According to HSE06, a regular Ge-Ge bond near the GeO2/Ge(001) interface (model 2) (0.0 Å from interface 1 on the Ge side) (remark: one site in one model; shallow levels aren't counted) has a defect charge stable across the Ge bandgap of 0.00 e.